Compound & System & Functional & Remark & Intrinsic coercive field from the path's steepest slope (forward) [MV/cm] & Intrinsic coercive field from the path's steepest slope (backward) [MV/cm] \\
\hline
titanium-doped Hf$_{0.5}$Zr$_{0.5}$O$_{2}$ in the polar Pca2_1 phase, Ti on 6.25% of cation sites & film orientation (111), biaxial strain +1%, one Hf$_{15}$Zr$_{15}$Ti$_{2}$O$_{64}$ SQS, switching path: uniform, via tetragonal & DFT-r2SCAN & the same calculation in r2SCAN+rVV10 missed its lab check; real films switch at far lower fields & 8.9 & 15.2 \\
polar Pca2₁ phase of HfO$_{2}$ with 6.25 cat.% La and 3.12 cat.% Mo & zero external stress, single Hf$_{29}$La$_{2}$MoO$_{64}$ SQS cell, concerted ferroelectric switching via tetragonal geometry & DFT-PBEsol & the same calculation in r2SCAN+rVV10 missed its lab check; real films switch at far lower fields & 10.9 & 13.1 \\
polar orthorhombic (Pca21) ZrO$_{2}$ & (111) film at +1% in-plane biaxial strain, single-domain switching, cross-plane oxygen motion through Pbcm & DFT (LDA) & the same calculation in r2SCAN+rVV10 missed its lab check; real films switch at far lower fields & 15.2 & 15.3 \\
ZrO$_{2}$ (polar orthorhombic, Pca2_1) co-doped with La on 3.12% and Gd on 3.12% of cation sites, with charge-compensating vacancies on 1.56% of the O sublattice & zero external stress, single Zr$_{30}$LaGdO$_{63}$ SQS cell, concerted ferroelectric switching via tetragonal geometry & DFT-r2SCAN & the same calculation in r2SCAN+rVV10 missed its lab check; real films switch at far lower fields & 7.9 & 4.1 \\
polar orthorhombic (Pca21) ZrO2 with Sn on 25% of the cation sites & stress-free, one quasi-random Zr24Sn8O64 cell, uniform polarization reversal with oxygen crossing the cation planes, through Pbcm & DFT (LDA) & the same calculation in r2SCAN+rVV10 missed its lab check; real films switch at far lower fields & 13.8 & 13.7 \\
wurtzite-structure Ga$_{0.75}$Sc$_{0.25}$N with 12.5% of its cation sites occupied by B & σ = 0, Ga$_{30}$Sc$_{12}$B$_{6}$N$_{48}$ SQS (one configuration), homogeneous P reversal, wurtzite → h-BN-like → inverted wurtzite & r2SCAN+rVV10 & this method missed its lab check; real films switch at far lower fields & 26.1 & 28.0 \\
polar orthorhombic HfO$_{2}$ (space group 29) with cation-site Al at 6.25% and compensating O vacancies on 1.56% of the O sublattice & film orientation (111), biaxial strain 0%, one Hf$_{30}$Al$_{2}$O$_{63}$ SQS, switching path: uniform, via tetragonal & DFT-PBEsol & the same calculation in r2SCAN+rVV10 missed its lab check; the tetragonal structure is distorted; real films switch at far lower fields & 11.6 & 7.3 \\
wurtzite GaN with 25% Ca and 25% Si on the cation sublattice & σ = 0, Ga$_{24}$Ca$_{12}$Si$_{12}$N$_{48}$ SQS (one configuration), homogeneous P reversal, wurtzite → h-BN-like → inverted wurtzite & r2SCAN+rVV10 & this method missed its lab check; real films switch at far lower fields & 36.8 & 47.2 \\